Calculated properties

According to SOGGA, a neutral Ru vacancy defect (Vac_{Ru}) (next to 1 Ni, 5 Ru and 7 Ta) in Ta₅Ru₆Ni in Immm (24-atom cell, from the pure elements) (remark: doubtful: it includes the strain energy of another functional's geometry) has a defect formation energy of 2.21 eV. According to DFT (LDA), a neutral Mn-on-Bi antisite defect (Mn_{Bi}) in CaMn₂Bi₂ in P3̄m1 (30-atom cell, from the pure elements) (remark: doubtful: it includes the strain energy of another functional's geometry) has a defect formation energy of 4.20 eV. According to DFT (PBEsol), a neutral Cl vacancy defect (Vac_{Cl}) (site 1 of 2) in Na₂LiIrCl₆ in R3 (40-atom cell, from the pure elements) has a defect formation energy of 2.92 eV. At the DFT (r2SCAN) level, a neutral Mg-on-Rh antisite in MgRh2PdB in P4/mmm (30-atom cell, from the pure elements) shows a defect formation energy of -0.52 eV. At the DFT (r2SCAN) level, a neutral Au interstitial in Au5Ag7 in Pmm2 (36-atom cell, Ag-rich) shows a defect formation energy of 3.45 eV. According to DFT (PBEsol), a neutral S vacancy defect (Vac_{S}) (site 5 of 6) in ordered ZnS₀.₇₅Se₀.₂₅ in Cm (32-atom cell, from the pure elements) has a defect formation energy of 3.78 eV. At the DFT (PBEsol) level, a neutral Ti-on-Sn antisite defect (Ti_{Sn}) in Ti₂NbSn in P4/mmm (32-atom cell, from the pure elements) shows a defect formation energy of 1.93 eV. According to r2SCAN+D3(BJ)-ATM+SOC, the neutral La self-interstitial (Laᵢ) in La₈As₅S₃ in R3̄m (32-atom cell, from the pure elements) (remark: doubtful: it includes the strain energy of another functional's geometry) has a defect formation energy of 3.87 eV. According to MACE-MPA-0 (machine-learned potential), a neutral Hf-on-Ta antisite in HfZrTa4 in F-43m (24-atom cell, from the pure elements) has a defect formation energy of 0.48 eV. At the MS1 level, a neutral Se vacancy (3-fold site) in Sb10Se3 in R-3m (52-atom cell, Sb-rich) (remark: doubtful: it includes the strain energy of another functional's geometry) shows a defect formation energy of 1.61 eV. At the MACE-MPA-0+D3(BJ) (machine-learned potential) level, a neutral Zr-on-Ti antisite defect (Zr_{Ti}) (site 2 of 2) in ZrTi₂Sn₂S₁₀ in P3m1 (45-atom cell, from the pure elements) shows a defect formation energy of -0.97 eV. According to MACE-MPA-0 (machine-learned potential), a neutral W vacancy defect (Vac_{W}) in TaWSi in Pnma (24-atom cell, from the pure elements) has a defect formation energy of 1.66 eV. According to hybrid DFT (HSE06), a neutral Cd-on-Te antisite defect (Cd_{Te}) in ordered CdSe₀.₅Te₀.₅ in P3m1 (36-atom cell, from the pure elements) (remark: doubtful: it includes the strain energy of another functional's geometry) has a defect formation energy of 3.36 eV. According to DFT (PBEsol), the neutral Au self-interstitial (Auᵢ) in Au₂Ni₃Sn₂ in R3̄m (28-atom cell, from the pure elements) has a defect formation energy of 1.19 eV. According to DFT (r2SCAN), a neutral Zn vacancy in BaCaZnTe3 in Cmcm (36-atom cell, from the pure elements) has a defect formation energy of 2.55 eV. According to hybrid DFT (HSE06), a neutral C interstitial defect (Cᵢ) in SrRh₆As₄ in P6̄m2 (33-atom cell, from the pure elements) (remark: doubtful: it includes the strain energy of another functional's geometry) has a defect formation energy of 3.52 eV.